Calculated properties

- ordered Cd0.25Hg0.5Zn0.25S (space group P3m1): r²SCAN lowest optical phonon at the zone centre (negative if imaginary) 19.58 cm⁻¹, mean lattice thermal conductivity at 300 K 1.112 W/(m K), lattice thermal conductivity across the c axis at 300 K 1.342 W/(m K), mean lattice thermal conductivity at 300 K with a single isotope of each element 1.123 W/(m K)
- ordered Zn2AsI0.5Br0.5 (space group I-4), (100)-plane biaxial strain: +0.8%: PBEsol lowest optical phonon at the zone centre (negative if imaginary) 37.42 cm⁻¹
- Ag2O3 (space group Fdd2), -2% biaxial strain in the (100) plane: MACE-MPA-0 (machine-learned potential) lowest optical phonon at the zone centre (negative if imaginary) 77.51 cm⁻¹
- chalcopyrite CdSiAs2 (space group I-42d), (100)-plane biaxial strain: +2%: PBEsol lowest optical phonon at the zone centre (negative if imaginary) 46.68 cm⁻¹
- Ga3Al2BN6 (space group P3m1): HSE06 lowest optical phonon at the zone centre (negative if imaginary) 86.57 cm⁻¹
- Ba2HfS2Se2 (space group I4/mmm), (001)-plane biaxial strain: -1.2%: PBEsol lowest optical phonon at the zone centre (negative if imaginary) 42.05 cm⁻¹
- Rb4HFBr2 (space group P2/m): HSE06 lowest optical phonon at the zone centre (negative if imaginary) 38.31 cm⁻¹
- LiCaP (space group P63/mmc): MACE-MPA-0 (machine-learned potential) lowest optical phonon at the zone centre (negative if imaginary) 63.47 cm⁻¹